Simulation summary

## orthorhombic LiRh3 (Imm2)
r2SCAN meta-GGA results
remark: not checked against measurements
ballistic conductance per area (across the (111) plane): 1.30 ×10¹⁵ S/m²
ballistic conductance per area (mean over all planes): 1.15 ×10¹⁵ S/m²